At the DFT-LDA level, cubic PbVO3 (space group #221) (remark: doubtful) shows a largest spin moment on one atom of 0.299 μB.